Simulation summary

When baddeleyite-type NbNO (P21/c) is calculated with r2SCAN+D3(BJ), the static dielectric constant κ is 29.4. We ran PBEsol on RuLuNaH6 (F-43m) and found that its static dielectric constant κ is 12.6. When Cu2B2S3Se (C2) (-1% biaxial strain in the (001) plane) is calculated with r2SCAN, the static dielectric constant κ is 9.3. When LaAgOSe (P4/nmm) (-1% uniaxial strain along [001]) is calculated with r2SCAN, the static dielectric constant κ is 21.5. We ran SG4 on HgMgO2 (R-3m) and found that its static dielectric constant κ is 8.9. We ran PBEsol on calcium magnesium dioxide (Pmmn) and found that its static dielectric constant κ is 24.2. We ran r2SCAN on Tl2ZnMgF6 (Fm-3m) and found that its static dielectric constant κ is 16.4. When CdLi2I4 (Cmmm) is calculated with PBEsol, the static dielectric constant κ is 12.6. We ran PBEsol on GaScLi2Se4 (I-4) and found that its static dielectric constant κ is 8.6. When yttrium orthoscandate (R3c) is calculated with PBEsol, the static dielectric constant κ is 18.6. In experiments on YScO3 (amorphous), the static permittivity is 17 (film). When wurtzite BeO (P63mc) (+2.25% shear strain between [1-100] and [11-20]) is calculated with PBEsol, the static dielectric constant κ is 7.1. In the lab, unstrained BeO (P63mc) shows a static permittivity of 6.6. We ran PBEsol on TiCu2Ag2Te4 (I-42m) (remark: doubtful) and found that its static dielectric constant κ is 12.6. When Cd2SiTe4 (I-42m) is calculated with PBEsol, the static dielectric constant κ is 11.5. When La4Ti3O12 (R-3) is calculated with PBEsol, the static dielectric constant κ is 58.2. We ran PBEsol on ZnSrAs (C2/m) (remark: doubtful) and found that its static dielectric constant κ is 20.1. When CuCNS (P63mc) (+1% biaxial strain in the (10-10) plane) is calculated with PBEsol, the static dielectric constant κ is 5.6. We ran PBEsol on ZrSr6O8 (Fm-3m) (+4.5% uniaxial strain parallel to [111]) and found that its static dielectric constant κ is 17.1. When Mg4Na2Cs2As3P (I4mm) (under 2 GPa pressure) is calculated with PBEsol (remark: doubtful), the static dielectric constant κ is 13.7. When AlIn3P3As (Amm2) is calculated with r2SCAN+D3(BJ)-ATM, the static dielectric constant κ is 11.9. When Al3GaInN5 (R3m) is calculated with PBEsol (remark: doubtful), the static dielectric constant κ is 10.0. When MgAs2O6 (C2/m) (fixed MgV2O6 cell) is calculated with PBEsol, the static dielectric constant κ is 11.1. When AlGaIn2O6 (P-6m2) is calculated with PBEsol, the static dielectric constant κ is 11.4. When Mg6SSe2Te3 (Pm) ((100) plane strained biaxially by +1.2%) is calculated with PBEsol, the static dielectric constant κ is 7.9. When Ca2SF2 (P-3m1) (sheared by +3% between the [0001] and [1-100] axes) is calculated with r2SCAN+D4, the static dielectric constant κ is 8.6. We ran r2SCAN on BaLa2SnO6 (R3) and found that its static dielectric constant κ is 18.3. We ran r2SCAN+D3(BJ) on Cs2NaInCl6 (Fm-3m) and found that its static dielectric constant κ is 6.8. We ran r2SCAN+D3(BJ)-ATM on Zn3BeSTe3 (R3m) and found that its static dielectric constant κ is 9.8. When Cd4MgTeS4 (Imm2) is calculated with PBEsol (remark: doubtful), the static dielectric constant κ is 9.7. We ran r2SCAN+D3(BJ)-ATM on RhClIBr (C2) and found that its static dielectric constant κ is 6.8. When Cd2Na2RbCsO4 (Cm) is calculated with PBEsol (remark: doubtful), the static dielectric constant κ is 12.9. When calcium disulphide (C2/c) is calculated with PBEsol (remark: doubtful), the static dielectric constant κ is 12.4. We ran PBEsol on LiBa4AgC2O10 (I-42m) and found that its static dielectric constant κ is 16.7.